rev-vdW-DF2 run on (P_S–V_S) pair, both in one S plane, in free-standing trigonal-prismatic (2H) monolayer WS2 (remark: not checked against measurements) finished: binding energy (positive if they attract) (between neutral defects) = 0.13 eV
r2SCAN+rVV10 run on Re substitution at W paired with a neighbouring H adatom, free-standing 2D 2H-WSe2 (remark: the same atoms are lower as another defect; not checked against measurements) finished: binding energy (positive if they attract) (between neutral defects) = 0.96 eV
r2SCAN+rVV10 run on (N_S–V_S) pair, both in one S plane, in free-standing trigonal-prismatic (2H) monolayer MoS2 (remark: not checked against measurements) finished: binding energy (positive if they attract) (between neutral defects) = 0.10 eV
rev-vdW-DF2 run on Ti on Mo's site beside a vacancy of Se in free-standing monolayer 2H-MoSe2 (remark: not checked against measurements) finished: binding energy (positive if they attract) (between neutral defects) = 0.31 eV